HISS predicts that AlGaInP3 [Cmc21] has a calculated E_gap of 2.56 eV.
DFT (r2SCAN) gives a neutral Rh vacancy (11-fold site) in SrRh6GeAs3 [P-6m2] (33-atom cell) a DOS within ~0.4 eV of EF of 0.448 states/eV per atom.
HISS gives SrAgVTe3 [P21/m] (remark: doubtful: the run may have ended in a false, metastable or unconverged electronic or spin state) a DOS within ~0.4 eV of EF of 0.381 states/eV per atom, a spin polarization near EF of 38.51 % and a largest atomic spin magnetic moment of 2.713 Bohr magnetons.
hybrid DFT (HSE06) gives the Fe4LuGe2(100) surface [P42/mnm] (10.5 Å slab) a calculated E_gap of 0.00 eV.
DFT-PBEsol predicts that Ni substituting for Ir in TiIrCo6 [P4/mmm] (1 in 4) has a substitution energy of 0.11 eV.
DFT (r2SCAN) predicts that Bi2In6Ti15As [Fmmm] has a DOS within ~0.4 eV of EF of 0.823 states/eV per atom and an excess enthalpy over a mechanical mixture of I4/mmm Ti5In2Bi and I4/mmm Ti5In2As of 6.127 meV/atom.
DFT (r2SCAN) predicts that Hf_{Zr} in PdIr2Zr [P4/mmm] (1 out of 8) has a DOS within ~0.4 eV of EF of 0.659 states/eV per atom.
r²SCAN+SOC gives the (110) surface of Zr2NbRh [P4/mmm] (9.3 Å film) a DOS within ~0.2 eV of EF of 0.967 states/eV per atom.
hybrid DFT (HSE06) gives S substituting for Te (site 2 of 4) in CdZn6Se3Te4 [Cm] (1 in 12) a calculated widest band gap in the vicinity of the Fermi level of 1.415 eV and a calculated E_LUMO − E_HOMO of 1.415 eV.
DFT-PBEsol gives Si_{Ti} in RhTi2 [I4/mmm] (1 out of 18) a DOS within ~0.4 eV of EF of 0.654 states/eV per atom.
DFT-PBEsol gives Cd_{Au} (next to 10 Au and 2 Sc) in Au5Sc [P-62m] (1 out of 30) a DOS within ~0.4 eV of EF of 0.493 states/eV per atom.
MACE-MPA-0+D3(BJ) (machine-learned potential) gives Va_{Al}[0] (4-fold site) in Al2NP [R3m] (52 atoms per supercell, pure elements as reference) a formation energy of 1.81 eV.
DFT-PBEsol gives Pu4Se3S [Pm-3m] a ΔHf of -1.75 eV/atom.
DFT (LDA) gives Ca4Ru4BC3 [I4mm] a DOS within ~0.4 eV of EF of 0.545 states/eV per atom.
HISS predicts that the (010) surface of NbWMo2 [Immm] (9.0 Å film) has a calculated E_gap of 0.00 eV.
PBEsol+DMFT gives Zr_{Ti} (site 2 of 2) in Ti3C2N [C2/m] (1 out of 15) a largest persistent d-electron local moment in the paramagnet of 0.064 Bohr magnetons and a largest instantaneous d-shell moment m_inst of 1.483 Bohr magnetons.